Simulation summary

We ran DD-RSH-CAM on hafnium-site cadmium in 1T-HfS2 in P-3m1, #164 (remark: not converged with the cell's size; a charge may not be stable) and found that its emission FWHM at 300 K for electron capture in charge state -1 is 0.29 eV.